Computed values

r²SCAN+rVV10 run on HfO2(001) (monoclinic, hydroxylated, bridging OH at 7.6 nm⁻²), N atom (in C11H24HfN3; bonded to 2 C and Hf; accepting an H bond from O) of reacted HfCp(NMe2)3 (turned into C11H24HfN3 (with H from the slab, on Hf and O)), coverage 0.95 per nm² (remark: other products may be lower) finished: N-C bond distance = 1.46 Å, N-Hf bond distance = 2.16 Å, H-bond distance as acceptor, measured to the H on the donor O = 1.56 Å, height h above the top non-H atom of the adsorbate-free slab = 2.2 Å
ωB97M(2) with measured sublimation enthalpies and rev-vdW-DF2's formation energy of the solid run on reaction Co(iPr-dad)2(g) + 3/2 Al(CH3)2Cl(g) → CoAl(s) + 1/2 AlCl3(g) + 13/6 CH3CHCH2(g) + 5/2 C2H4(g) + 4 HCN(g) + 7/2 CH4(g), iPr-dad: 1,4-diisopropyl-1,4-diazabutadiene (remark: the same calculation in ωB97M-V missed its lab check) finished: 298 K reaction enthalpy = 4.60 eV
HSE06 on r²SCAN geometries run on amorphous phase of In-Ga-Zn-O with 2:1:3 cation stoichiometry, In atom (bonded to 4 O; 3.70 Å from the defect) at an O vacancy holding one H (charge -1; as H on metal; the missing O was bonded to 3 In; nearest metals In at 2.1 Å, In at 2.6 Å, In at 2.6 Å, Ga at 2.6 Å and Ga at 3.1 Å) (remark: such values missed their lab check, which had only other elements; a learned potential made the glass; the structure isn't a minimum in HSE06; it may ionize in a larger cell; metals trap two of the electrons, and in HSE06 such forms are almost never as stable as charge +1) finished: ¹¹⁵In quadrupole coupling C_Q (eQV_zz/h) = 90 MHz
r²SCAN+rVV10 run on isolated Al adatom on Ir(100) (remark: this method missed its lab check on barriers) finished: adatom migration barrier for hopping in the most favorable direction = 1.185 eV, Ea for exchange with a surface atom = 1.550 eV
HISS run on wurtzite GaN (P63mc), Mg on Ga's site next to a vacancy of Ga, net spin 3 μB at charge -1 and 2 μB at charge -2 (remark: the spin is unsure; the pair isn't bound at some charges; this method missed its lab check) finished: (-1/-2) level relative to the valence band maximum = 2.10 eV, (-1/-2) level's depth below the conduction band minimum = 1.96 eV
RPBE on r²SCAN+rVV10 geometries run on a shorted capacitor of polar (Pca21) Hf0.5Zr0.5O2 (111) between Pt(111) electrodes, 6 cation planes thick, ordered alloy, fcc Pt strained to fit the film, abrupt single-domain model, polarization counted from cubic fluorite, with 1 O added for each outermost cation at its top interface (remark: not checked against measurements; an electrode reconstructed; an energy is sensitive to the k-mesh) finished: [E(P↑) − E(P↓)]/A = -0.26 J/m^2
LAK on r²SCAN geometries run on amorphous In-Ga-Zn oxide (In:Ga:Zn = 1:1:2), metal atom (of those within 4 Å) whose 1s level changes most at interstitial H (charge +1) (remark: such values missed their lab check, which had only other elements; a learned potential made the glass; some sites include a lasting rearrangement of the glass) finished: ¹¹⁵In NMR quadrupolar coupling magnitude abs(C_Q), averaged over 6 In sites = 188 MHz, smallest absolute ¹¹⁵In quadrupole coupling constant C_Q among 6 sites where the atom is In = 98 MHz, maximum magnitude of the ¹¹⁵In quadrupolar coupling constant C_Q over 6 In sites = 334 MHz, 1σ width of the distribution of indium-115 quadrupolar coupling (C_Q) magnitudes over 6 In sites = 90 MHz
r²SCAN on HSE06 geometries run on InGaZnO4 (P2/m), W on Ga's site, Ga and Zn ordered in rows, charge +2, spin 1/2, about Cs symmetry, nucleus: Ga with 4 O at 1.87 to 1.92 Å, 3.26 Å from the atom with the most spin (remark: sensitive to the k-mesh; the isotropic part lacks core polarization; in a test radical the isotropic part was over 25% off the all-electron value) finished: isotropic hf interaction constant a of ⁶⁹Ga = 258 MHz, dipolar hyperfine coupling T(⁶⁹Ga) (A∥ = A_iso + 2T) = 4.57 MHz
r²SCAN+rVV10//rev-vdW-DF2 run on reaction Si3H8* → SiH3SiH2* + SiH3* on Si-terminated CoSi2(111) precovered with 2.7 Me-amd per nm², 1.49 nm² cell, Me-amd: N,N'-dimethylacetamidinate (remark: the same calculation in rev-vdW-DF2 missed its lab check on clean surfaces' barriers; the layer has a lower arrangement that the search missed; the barrier may be too high, as the path starts above the reactants' lowest state; the layer rearranges into a higher form than its reference, and a lower one may exist) finished: ETS − EIS, with the adsorbed reactant as initial state = 1.17 eV, transition-state energy referenced to the vapour-phase reactant = 0.66 eV
HISS run on interstitial O near the interface of amorphous HfO2 on amorphous InGaZnO4, 1.6 Å into the amorphous InGaZnO4 from interface 1, bonded to 1 In + 1 O + 1 Zn at charge 0, bonded to 1 Hf + 1 In + 1 Zn at charge -2 (remark: one site in one model; includes a wider rearrangement of the stack; not converged with the cell's size; the same calculation in HSE06 missed its lab check) finished: ε(0/-2) − E_VBM, a-InGaZnO4 = 2.26 eV
rev-vdW-DF2//r²SCAN+rVV10 run on OH-terminated amorphous SiO2 (restructured, HF uptake of 2.8 molecules nm⁻²), removal of one surface atom as H2O(g), 1.45 nm² cell (remark: not checked against measurements; a rebuilt layer, which a real surface needn't reach; an upper bound; one patch of a glass that a learned potential made) finished: ΔE_removal at the most favorable site found, with any ligands drawn from the surface = 0.67 eV
r²SCAN on HSE06 geometries run on wurtzite AlN (P63mc), Cr substitutional on Al (Cr_Al), charge +1, spin 1, about C3v symmetry, nucleus: N with 1 Cr at 1.86 Å and 3 Al at 1.93 to 1.94 Å, 1.86 Å from the atom with the most spin, mean of 3 alike finished: ¹⁴N quadrupole coupling constant e²qQ/h = 0.73 MHz, spin-up minus spin-down electron count in the atom's Voronoi cell = -0.004 electrons
r²SCAN+rVV10 run on clean Mo(110) surface, band of the C-H stretch of CH bonded to two C and two Mo (4 modes per cell) at the reacting site before the step C5H5* → C5H4* + H* (earlier: Cp is adsorbed alone), 1.1 nm² cell finished: mean bond length ⟨r⟩ of the stretching bonds = 1.087 Å, Cartesian interatomic force constant along the bond = 31.8 eV/Å²
r²SCAN+rVV10 run on InF3(01-12), reaction In(NMe3)* + NMe3(g) → In(NMe3)2* at a top In atom (originally bonded to 6 F), 1.17 nm² cell (remark: not checked against measurements; a state may be metastable) finished: reaction energy of the ligand uptake step = 0.20 eV
PBEsol on r²SCAN geometries run on Sb at an W site in a-W39Si23N38, mean over sites (remark: not checked against measurements; a learned potential made the glass) finished: E_sub (vs. bulk Sb and bulk W) = 1.66 eV
r2SCAN run on amorphous phase of In-Ga-Zn-O with 3:1:1 cation stoichiometry, Zn atom (bonded to 4 O; 2.23 Å from the defect) at an O vacancy holding one H (charge +1; as H on metal; the missing O was bonded to 3 In and 1 Zn; nearest metals In at 2.1 Å, In at 2.2 Å, Zn at 2.2 Å, In at 2.4 Å and Ga at 2.9 Å) (remark: not checked against measurements; a learned potential made the glass; without the cell's charged background, about 0.2 eV higher per unit of positive charge; with the core hole its sign may differ) finished: initial-state Zn 1s core-level binding energy shift relative to the Zn average in the defect-free film = -0.03 eV, initial-state Zn 1s core-level binding energy shift relative to the same atom in the defect-free structure = 0.14 eV